transition-state theory with Eckart tunneling on PBE0-D3(BJ)//ωB97X-D3(BJ) run on gas-phase silylation WH2Cp2 + SiH2Cl2 → WH(SiHCl2)Cp2 + H2 (remark: not checked against measurements) finished: log₁₀ of the rate coefficient in cm³ molecule⁻¹ s⁻¹ at 100 °C in the high-pressure limit = -31.7, log₁₀ of the rate coefficient in cm³ molecule⁻¹ s⁻¹ at 200 °C in the high-pressure limit = -28.3, log₁₀ of the rate coefficient in cm³ molecule⁻¹ s⁻¹ at 300 °C in the high-pressure limit = -26.0, log₁₀ of the rate coefficient in cm³ molecule⁻¹ s⁻¹ at 400 °C in the high-pressure limit = -24.4
r²SCAN+rVV10 run on a-HfO2 with a surface OH coverage of 6.7 per nm², HfCl4 adsorbed on a full inhibitor layer of HCOOH (bound by HCOOH + OH* → CHO2* + H2O; 6.7 per nm²), 1.19 nm² supercell (remark: one patch of a glass that a learned potential made) finished: Bader net charge of the adsorbate = -0.05 e
r²SCAN+rVV10 run on Y-doped, O-deficient anatase TiO2 (2 Y_Ti + 1 V_O in 16 f.u.), most stable configuration found, fully relaxed cell, P1 symmetry (remark: not checked against measurements; the anatase cell is probably only metastable) finished: shortest cell length = 3.807 Å, intermediate lattice parameter = 3.808 Å, maximum lattice parameter = 9.915 Å, V_f.u. = 35.94 Å³, maximum ionic displacement relative to the ideal sites = 0.58 Å
PBEsol + transition-state theory with r²SCAN vibrations run on tetragonal SiZr2 in #140, stoichiometric compound (remark: the same calculation in r2SCAN missed its lab check on diffusion in compounds; a lower path may exist) finished: E_a of the formula-unit net-transport diffusivity (not tracer) at 300 °C, ∥ c = 5.52 eV, base-10 logarithm of the formula-unit diffusion coefficient for net, non-tracer transport parallel to c, in cm²/s, at 100 °C = -74.6, base-10 logarithm of the formula-unit diffusion coefficient for net, non-tracer transport parallel to c, in cm²/s, at 300 °C = -48.6, base-10 logarithm of the formula-unit diffusion coefficient for net, non-tracer transport parallel to c, in cm²/s, at 400 °C = -41.4
optB88-vdW//rev-vdW-DF2 run on decomposition of chemisorbed or physisorbed AlHF2 to surface-bound AlF2 and H on Al/Rh-terminated RhAl(110) (remark: the same calculation in rev-vdW-DF2 missed its lab check) finished: activation barrier relative to the adsorbed reactant = 0.04 eV, transition-state energy relative to the gas-phase reactant = -2.52 eV
r²SCAN+rVV10//rev-vdW-DF2 run on elementary step CH3CHOH* + * → CH2CHOH* + H* on Ni(111) (remark: the same calculation in rev-vdW-DF2 missed its lab check) finished: activation barrier relative to the adsorbed reactant = 0.49 eV
transition-state theory on rev-vdW-DF2//r²SCAN+rVV10 run on hydroxylated α-Al2O3(0001), with 15.3 bridging OH per nm², reaction O-H* + SiH2(NEt2)2 → O-SiH2(NEt2)* + HNEt2 (first ligand exchange), 1.37 nm² cell (remark: r2SCAN+rVV10 missed its lab check on barriers) finished: base-10 logarithm of the rate constant (s⁻¹) at 100 °C, with the adsorbed state as the initial state = 6.0, base-10 logarithm of the rate constant (s⁻¹) at 200 °C, with the adsorbed state as the initial state = 7.3, base-10 logarithm of the rate constant (s⁻¹) at 300 °C, with the adsorbed state as the initial state = 8.1, base-10 logarithm of the rate constant (s⁻¹) at 400 °C, with the adsorbed state as the initial state = 8.6
r²SCAN run on 4H-CSi, interstitial Ti, spin-polarized, total moment 2 μB at charge state +2 and 3 μB at charge state +1 finished: configuration coordinate displacement ΔQ for the +2/+1 transition = 0.78 amu^½ Å, ΔR_max between charge states +2 and +1 = 0.06 Å
a collision-limit estimate on CCSD(T)//PBE0-D3(BJ) run on gas-phase reaction MoF4Cl → MoF3Cl + F (remark: not checked against measurements) finished: log10 of an upper bound on the high-pressure rate constant in s⁻¹ at 200 °C = -23.4, log10 of an upper bound on the high-pressure rate constant in s⁻¹ at 300 °C = -16.3, log10 of an upper bound on the high-pressure rate constant in s⁻¹ at 400 °C = -11.3
r²SCAN run on amorphous 1:3:2 indium-gallium-zinc oxide, O atom (bonded to 1 In, 1 Ga and 1 Zn; 3.85 Å from the defect) at interstitial H (charge -1; as a hydroxyl; nearest metals Zn at 2.4 Å, In at 2.7 Å, Ga at 2.7 Å, Zn at 2.7 Å and In at 2.8 Å) (remark: not checked against measurements; a learned potential made the glass; metals trap two of the electrons, and in HSE06 such forms are almost never as stable as charge +1; includes a lasting rearrangement of the glass; without the cell's charged background, about 0.2 eV higher per unit of positive charge; with the core hole its sign may differ) finished: O 1s XPS binding energy shift (initial-state approximation) referenced to the mean of all O sites in the defect-free film = -0.68 eV, initial-state O 1s core-level shift (CLS) from the same atom's binding energy in the pristine structure = -0.49 eV
LAK on r²SCAN geometries run on amorphous In-Ga-Zn oxide (In:Ga:Zn = 3:1:1), O atom (bonded to 3 In and 1 Zn; 3.04 Å from the defect) at an O vacancy (charge 0; the missing O was bonded to 2 In and 1 Zn; nearest metals In at 1.3 Å, In at 2.2 Å, Zn at 2.8 Å, Ga at 3.2 Å and In at 3.5 Å) (remark: such values missed their lab check; a learned potential made the glass; includes a lasting rearrangement of the glass) finished: ¹⁷O quadrupole coupling constant (C_Q) = -2.26 MHz
r²SCAN with semicore states run on amorphous 1:2:1 indium-gallium-zinc oxide, Ga atom (bonded to 4 O at 1.83 to 1.87 Å), pristine structure from quench run 2 (remark: such values missed their lab check; a learned potential made the glass) finished: ⁷¹Ga NMR quadrupolar coupling parameter C_Q = -16.1 MHz
r²SCAN+rVV10//rev-vdW-DF2 run on reaction step Ta(NH3)Br(ad) → Ta(HBr)(NH2)(ad) over ε-TaN(10-11) with nitrogen termination (remark: the same calculation in rev-vdW-DF2 missed its lab check) finished: activation barrier relative to the adsorbed reactant = 2.12 eV
r²SCAN run on amorphous 1:1:4 indium-gallium-zinc oxide, O atom (neighbours Ga at 1.83 Å (which has 4 O), Zn at 1.98 Å (4 O), In at 2.14 Å (5 O)), pristine structure from quench run 3 (remark: not checked against measurements; a learned potential made the glass) finished: O 1s XPS binding energy shift (initial-state approximation) referenced to the mean of all O sites in the defect-free film = -0.21 eV
r²SCAN+rVV10 run on SO2 on clean monoclinic ZrO2(-111), molecular adsorption, coverage 0.75 nm⁻² finished: Bader net charge on the adsorbed molecule or its fragments = -0.11 e, vacuum level shift ΔE_vac due to adsorption = 0.25 eV
r²SCAN+rVV10 run on a-SiO2 with a surface OH coverage of 4.1 per nm², full inhibitor layer of 1-hexene (bound by BuCHCH2 + H* → C6H13*), supercell area 1.45 nm², surface density 3.4 molecules per nm² (remark: this method missed its lab check on layers' densities and losses; one patch of a glass that a learned potential made; the slab has a lower form; this layer may not form) finished: mean reaction energy per molecule = -1.08 eV, reaction energy for reinstating the most weakly bound molecule in the layer = -1.05 eV
r²SCAN run on cubic GaP in #216, Shockley partial of 90° character, Burgers vector 1/6⟨112⟩, line along ⟨110⟩, glide plane (111), core structure: glide set, with the single-period reconstruction, dipole array with cores 19 Å apart (remark: not checked against measurements) finished: (ΔV/V_bulk)_min of the atomic Voronoi cells at the P core = -6.5 %, upper limit of the per-atom Voronoi volume change with respect to the perfect crystal, P core = 5.8 %
r²SCAN+rVV10 run on tetragonal (P42/nmc) HfO2 with Sn on 6.25% of the cation sites, clamped to the polar phase's (001) plane at -2% biaxial strain, in its own lowest orientation, one quasi-random Hf30Sn2O64 cell (remark: not checked against measurements; the tetragonal cell is distorted, and is tetragonal only on average) finished: minimum pseudocubic lattice parameter = 4.915 Å, intermediate pseudocubic lattice parameter = 5.130 Å, longest cell edge in the pseudocubic setting = 5.252 Å
ωB97M-V/SMD//B3LYP-D4 with no outer waters run on aqueous C6H16NO3⁺, singlet, protonated at alcohol O ×3 and amine N; ligand, in any protonation state: triethanolamine finished: HOMO energy = -10.685 eV, LUMO energy level (E_LUMO, potentially a diffuse state) = 0.927 eV, implicit solvation energy = -262.9 kJ mol⁻¹, electric dipole moment μ (centre-of-mass origin) = 4.44 D
ωB97M-V/C-PCM//B3LYP-D4 run on Si–H cleavage reaction of SiF3-H with HF2⁻ in water, 3 additional explicit H₂O, etchant at 1 mol L⁻¹, associative reaction path (remark: this method missed its lab check; no saddle was found, so a constrained structure stands in for it; in ωB97M-V/SMD it lies below a neighboring minimum, so is no barrier from that side) finished: G(TS1) − G(separated reactants) for Si–F formation at 25 °C = 33.8 kJ mol⁻¹
ωB97M-V//ωB97X-D3(BJ) run on the gas-phase dissociative ionization e⁻ + HBr → Br + H⁺ + 2 e⁻ (remark: not checked against measurements) finished: thermodynamic threshold energy at 0 K = 17.07 eV
GGA-PBEsol run on (La, Al) co-substituted perovskite SrTiO3 (1 La on Sr sites and 1 Al on Ti sites per 4 formula units), lowest arrangement found, (111) film at 0% biaxial strain, space group P1, pseudocubic axes a ≤ b ≤ c (remark: the same calculation in PBEsol on the r2SCAN+rVV10 structure missed its lab check; for one orientation of the dopants) finished: electronic dielectric constant along a = 5.63, high-frequency dielectric constant along b = 5.73, ε_∞ along c = 5.70
LAK on r²SCAN geometries run on amorphous Ga-Zn-O with Ga:Zn = 1:2, O atom (bonded to 4 Zn; 3.11 Å from the defect) at an O vacancy (charge +2; the missing O was bonded to 4 Zn; nearest metals Zn at 2.1 Å, Zn at 2.4 Å, Zn at 2.5 Å, Zn at 2.9 Å and Ga at 3.0 Å) (remark: such values missed their lab check; a learned potential made the glass; includes a lasting rearrangement of the glass; the sign means little, as η is near 1) finished: ¹⁷O quadrupole coupling constant (C_Q) = -2.28 MHz
ωB97X-D3(BJ) run on gaseous NiO2⁻, quartet, anion of: nickel dioxide (remark: a ground state's spin is unsure) finished: zero-point energy = 0.126 eV